crystal & space group & functional & remark & result \\
\hline
MgSr3O & No. 221 & OFR2 & - & DOS within ~0.4 eV of EF 0.686 states/eV per atom \\
Ca2Zn2SiAl & No. 187 & WC & - & DOS within ~0.2 eV of EF 0.466 states/eV per atom \\
Ti2Ge & No. 194 & HSE06 & - & cell volume per atom 15.4 Å^3/atom \\
Ni4CuAl3 & P4/mmm & r2SCAN+rVV10 & doubtful: it includes the strain energy of another functional's geometry & E_form -0.52 eV atom⁻¹ \\